Simulation summary

## α-cristobalite SiO2(101) with 4.9 single silanols per nm², band of the Si-O stretch of O bonded to Hf and Si (mixed with the Hf-O stretch of O bonded to Hf and Si; one mode per cell) at the reacting site before the step O-HfBr3* + H → O-HfBr2* + HBr (earlier: HfBr4 binds at O-H and loses Br as HBr), 1.6 nm² cell
r²SCAN+rVV10 results
remark: not checked against measurements
out-of-plane IR intensity per cell: 390 km/mol